DFT results

Formula & Space group & Functional & Result \\
\hline
CuGaZrSe$_3$ & Cmcm & r2SCAN meta-GGA & average volume of copper atoms by Bader partitioning 13.2 Å³; average volume of gallium atoms by Bader partitioning 21.3 Å³; average volume of zirconium atoms by Bader partitioning 13.5 Å³; average volume of selenium atoms by Bader partitioning 28.2 Å³ \\
La$_5$Mg$_2$Ru$_3$ & I2$_1$3 & r2SCAN meta-GGA & average volume of lanthanum atoms by Bader partitioning 25.6 Å³; average volume of magnesium atoms by Bader partitioning 10.1 Å³; average volume of ruthenium atoms by Bader partitioning 35.7 Å³ \\
Ca$_2$PtIn$_3$ & P6$_3$/mmc & r2SCAN meta-GGA & average volume of calcium atoms by Bader partitioning 15.1 Å³; average volume of platinum atoms by Bader partitioning 30.4 Å³; average volume of indium atoms by Bader partitioning 26.7 Å³ \\
GaAl$_{14}$Ge & Amm2 & r2SCAN meta-GGA & average volume of gallium atoms by Bader partitioning 19.1 Å³; average volume of aluminum atoms by Bader partitioning 15.5 Å³; average volume of germanium atoms by Bader partitioning 22.0 Å³ \\
TiTa$_2$O$_6$ & P4$_2$/mnm & r²SCAN+U & average volume of titanium atoms by Bader partitioning 9.5 Å³; average volume of tantalum atoms by Bader partitioning 9.1 Å³; average volume of oxygen atoms by Bader partitioning 13.0 Å³ \\
Au$_3$In & I4/mmm & r2SCAN meta-GGA & average volume of gold atoms by Bader partitioning 19.4 Å³; average volume of indium atoms by Bader partitioning 15.4 Å³ \\
Y6AuTe5 & C2/m & r²SCAN+rVV10 & average volume of yttrium atoms by Bader partitioning 16.9 Å³; average volume of gold atoms by Bader partitioning 40.0 Å³; average volume of tellurium atoms by Bader partitioning 41.0 Å³ \\
Rb2PbU3O12 & R-3m & r2SCAN meta-GGA & average volume of rubidium atoms by Bader partitioning 33.2 Å³; average volume of lead atoms by Bader partitioning 13.9 Å³; average volume of uranium atoms by Bader partitioning 14.3 Å³; average volume of oxygen atoms by Bader partitioning 17.7 Å³ \\
Rb$_4$Ag$_3$Cl$_{10}$ & I4/mmm & r²SCAN+rVV10 & average volume of rubidium atoms by Bader partitioning 27.9 Å³; average volume of silver atoms by Bader partitioning 15.4 Å³; average volume of chlorine atoms by Bader partitioning 29.7 Å³ \\
Th2CH & P3m1 & r2SCAN meta-GGA & average volume of thorium atoms by Bader partitioning 26.3 Å³; average volume of carbon atoms by Bader partitioning 16.5 Å³; average volume of hydrogen atoms by Bader partitioning 8.3 Å³ \\
C13H11CdNO7 & P-1 & r²SCAN+rVV10 & average volume of nitrogen atoms by Bader partitioning 12.0 Å³; average volume of hydrogen atoms by Bader partitioning 4.0 Å³; average volume of cadmium atoms by Bader partitioning 14.6 Å³; average volume of carbon atoms by Bader partitioning 9.4 Å³; average volume of oxygen atoms by Bader partitioning 16.1 Å³ \\
Nd$_3$Os$_4$Ge$_{13}$ & Pm-3n & r2SCAN meta-GGA & average volume of neodymium atoms by Bader partitioning 18.8 Å³; average volume of osmium atoms by Bader partitioning 20.4 Å³; average volume of germanium atoms by Bader partitioning 18.6 Å³ \\
Rh$_3$PtGe$_2$ & Pmc2$_1$ & r2SCAN meta-GGA & average volume of rhodium atoms by Bader partitioning 15.0 Å³; average volume of platinum atoms by Bader partitioning 17.1 Å³; average volume of germanium atoms by Bader partitioning 11.6 Å³ \\
K$_4$Si(P$_2$S$_6$)$_2$ & C2/c & r²SCAN+rVV10 & average volume of potassium atoms by Bader partitioning 21.9 Å³; average volume of silicon atoms by Bader partitioning 5.8 Å³; average volume of phosphorus atoms by Bader partitioning 10.9 Å³; average volume of sulfur atoms by Bader partitioning 32.7 Å³ \\
BaNiCuGe & R3m & r2SCAN meta-GGA & average volume of barium atoms by Bader partitioning 28.9 Å³; average volume of nickel atoms by Bader partitioning 17.6 Å³; average volume of copper atoms by Bader partitioning 16.8 Å³; average volume of germanium atoms by Bader partitioning 22.3 Å³ \\
Y3Co4Si4 & I-43m & r2SCAN meta-GGA & average volume of yttrium atoms by Bader partitioning 15.3 Å³; average volume of cobalt atoms by Bader partitioning 14.5 Å³; average volume of silicon atoms by Bader partitioning 18.4 Å³ \\
ordered Hg$_{0.5}$Zn$_{0.5}$F$_3$ & P-1 & r2SCAN meta-GGA & average volume of mercury atoms by Bader partitioning 14.7 Å³; average volume of zinc atoms by Bader partitioning 8.0 Å³; average volume of fluorine atoms by Bader partitioning 15.1 Å³ \\
Pd$_3$IrTe$_8$ & C2/m & r²SCAN+rVV10 & average volume of palladium atoms by Bader partitioning 18.4 Å³; average volume of iridium atoms by Bader partitioning 20.1 Å³; average volume of tellurium atoms by Bader partitioning 27.4 Å³ \\
K2Pb(OH)6 & R-3 & r2SCAN meta-GGA & average volume of potassium atoms by Bader partitioning 19.0 Å³; average volume of lead atoms by Bader partitioning 13.9 Å³; average volume of oxygen atoms by Bader partitioning 16.7 Å³; average volume of hydrogen atoms by Bader partitioning 1.9 Å³ \\
Hf$_5$CoZn$_4$ & P4/mmm & r2SCAN meta-GGA & average volume of hafnium atoms by Bader partitioning 16.1 Å³; average volume of cobalt atoms by Bader partitioning 18.2 Å³; average volume of zinc atoms by Bader partitioning 18.6 Å³ \\
Tl$_3$PO$_3$S & P6$_3$ & r²SCAN+rVV10 & average volume of thallium atoms by Bader partitioning 32.3 Å³; average volume of phosphorus atoms by Bader partitioning 4.1 Å³; average volume of oxygen atoms by Bader partitioning 15.5 Å³; average volume of sulfur atoms by Bader partitioning 26.0 Å³ \\
BaSrMgZn & F-43m & r2SCAN meta-GGA & average volume of barium atoms by Bader partitioning 33.4 Å³; average volume of strontium atoms by Bader partitioning 25.1 Å³; average volume of magnesium atoms by Bader partitioning 41.3 Å³; average volume of zinc atoms by Bader partitioning 42.1 Å³ \\
CaYAu$_5$Ga$_2$ & P4/mmm & r2SCAN meta-GGA & average volume of calcium atoms by Bader partitioning 12.1 Å³; average volume of yttrium atoms by Bader partitioning 16.7 Å³; average volume of gold atoms by Bader partitioning 23.5 Å³; average volume of gallium atoms by Bader partitioning 15.7 Å³ \\
Np2H2BrCl3 & Pm & r²SCAN+rVV10 & average volume of neptunium atoms by Bader partitioning 19.5 Å³; average volume of hydrogen atoms by Bader partitioning 7.1 Å³; average volume of bromine atoms by Bader partitioning 33.4 Å³; average volume of chlorine atoms by Bader partitioning 29.2 Å³ \\
YRu & P63/mmc & r2SCAN meta-GGA & average volume of yttrium atoms by Bader partitioning 17.0 Å³; average volume of ruthenium atoms by Bader partitioning 28.9 Å³ \\
BaGeNa$_{2}$Te$_{4}$ & No. 121 & r²SCAN+rVV10 & average volume of sodium atoms by Bader partitioning 10.8 Å³; average volume of barium atoms by Bader partitioning 28.5 Å³; average volume of germanium atoms by Bader partitioning 19.4 Å³; average volume of tellurium atoms by Bader partitioning 47.0 Å³ \\
PbFe$_3$(P$_2$O$_7$)$_2$ & P2$_1$/c & r²SCAN+U & average volume of lead atoms by Bader partitioning 21.4 Å³; average volume of iron atoms by Bader partitioning 9.7 Å³; average volume of phosphorus atoms by Bader partitioning 2.8 Å³; average volume of oxygen atoms by Bader partitioning 14.4 Å³ \\
YAs$_3$S$_6$ & P2$_1$/m & r²SCAN+rVV10 & average volume of yttrium atoms by Bader partitioning 13.8 Å³; average volume of arsenic atoms by Bader partitioning 18.2 Å³; average volume of sulfur atoms by Bader partitioning 25.8 Å³ \\
Ni$_7$Ir$_3$Si$_4$ & C2/m & r2SCAN meta-GGA & average volume of nickel atoms by Bader partitioning 10.4 Å³; average volume of iridium atoms by Bader partitioning 16.8 Å³; average volume of silicon atoms by Bader partitioning 9.8 Å³ \\
Ba2Ti6O11N2 & Cm & r2SCAN meta-GGA & average volume of barium atoms by Bader partitioning 23.8 Å³; average volume of titanium atoms by Bader partitioning 7.2 Å³; average volume of oxygen atoms by Bader partitioning 13.7 Å³; average volume of nitrogen atoms by Bader partitioning 14.5 Å³ \\
ordered MgTe$_{0.8}$S$_{0.2}$ & P3m1 & r²SCAN+rVV10 & average volume of magnesium atoms by Bader partitioning 7.4 Å³; average volume of tellurium atoms by Bader partitioning 57.2 Å³; average volume of sulfur atoms by Bader partitioning 45.0 Å³ \\
γ0-Li$_2$MgSiO$_4$ & - & r2SCAN meta-GGA & average volume of lithium atoms by Bader partitioning 3.1 Å³; average volume of magnesium atoms by Bader partitioning 5.0 Å³; average volume of silicon atoms by Bader partitioning 2.8 Å³; average volume of oxygen atoms by Bader partitioning 17.4 Å³ \\